Calculated properties

Na2InSbIBr5 in P1
functional: MACE-MPA-0 (machine-learned potential)
incompressibility: 15 GPa

BiLaMg2O6 in R-3
functional: HISS
incompressibility: 147 GPa

LaMgNi2Sb2 in P-3m1
functional: DFT (PBEsol)
incompressibility: 96 GPa

Al2CaZn in R-3m
functional: DFT (PBEsol)
incompressibility: 49 GPa

Ag2Zn2In2Se5S in P1
functional: SevenNet-0+D3(BJ) (machine-learned potential)
incompressibility: 52 GPa

CSn13 in I-4m2
functional: PET-OMat-S (machine-learned potential)
incompressibility: 39 GPa

ordered VTa0.5Nb0.5C2 in P2/m
functional: PET-OMat-S (machine-learned potential)
incompressibility: 281 GPa

CMo2P in P63/mmc
functional: MACE-MPA-0 (machine-learned potential)
incompressibility: 284 GPa

CaGaZnZr in F-43m
functional: DFT (PBEsol)
incompressibility: 74 GPa

BaFTe2Y in P4/mmm
functional: DFT (PBEsol)
incompressibility: 50 GPa

Mo3S6Te2Ti in P3m1
functional: rVV10
incompressibility: 50 GPa

ordered Sn0.2Ge0.4Si0.4 in R3m
functional: PET-OMAD-S (machine-learned potential)
incompressibility: 64 GPa

SiTiV in I4/mmm
functional: MACE-MPA-0 (machine-learned potential)
incompressibility: 138 GPa

ordered Mg0.25Cd0.75S0.5Se0.5 in R3m
functional: PET-OMAD-S (machine-learned potential)
incompressibility: 54 GPa

MgPbSn2Te4 in P2/m
functional: DFT (PBEsol)
incompressibility: 47 GPa

Al6NbTi4W in C2/m
functional: HSE06 hybrid DFT
incompressibility: 140 GPa

C2SiV3 in P63/mmc
functional: DFT (PBEsol)
incompressibility: 240 GPa

CuGa3P2S2 in P-4m2
functional: PET-OMat-S (machine-learned potential)
incompressibility: 74 GPa

Ag3MnS4 in I-42m
functional: DFT (PBEsol)
incompressibility: 72 GPa

CGd3Sc in Pm-3m
functional: HSE06 hybrid DFT
incompressibility: 66 GPa

Ba2ZrPdO6 in Fm-3m
functional: DFT (PBEsol)
incompressibility: 167 GPa

ZrPtCuSn in F-43m
functional: DFT (PBEsol)
incompressibility: 158 GPa

InAl3N2As2 in P3m1
functional: HSE06 hybrid DFT
incompressibility: 104 GPa

BaCa2Bi2 in P-3m1
functional: r2SCAN meta-GGA
incompressibility: 29 GPa